orthorhombic LiMg3O11P3 (Pnma) by r2SCAN+SOC => valence-band spin-splitting energy 0.00 meV, linear spin-splitting coefficient for holes 0.00 eV Å, conduction-band spin splitting 0.00 meV, spin-splitting parameter α of the conduction band 0.00 eV Å
AlHI (P-1) by r2SCAN+rVV10 => theoretical E_gap 2.51 eV
monoclinic Ba2CeUO6 (barium cerium uranium oxide) (C2/m) by r2SCAN+U => cell volume per atom 17.4 Å³ per atom
orthorhombic Br2ILi2Na (Cmc21) by HSE06 hybrid DFT => theoretical E_gap 5.36 eV